Q: What does r2SCAN+rVV10 give for a C atom (in C10H24N3W; bonded to N and 3 C; one of 2 alike) of the adsorbed product of the step O-H* + W(NtBu)2(NMe2)2 → O-W(NtBu)2(NMe2)* + HNMe2 on hydroxyl-covered (0001) face of alpha-Al2O3 bearing 15.3 bridged OH groups per square nanometre (coverage 0.73 per nm²) (remark: the product may have lower forms)?
A: The C–N bond length is 1.44 Å, the C-C bond length (min) is 1.53 Å, the longest C–C bond length is 1.54 Å and the height above the topmost non-hydrogen atom of the adsorbate-free surface is 3.5 Å.

Task: estimate the r2SCAN result for a C substitutional on B complexed with a B vacancy defect in c-boron nitride (charge 0, Cs symmetry).
Answer: minimum C-N bond distance at the defect site 1.403 Å and total spin magnetic moment 2 Bohr magnetons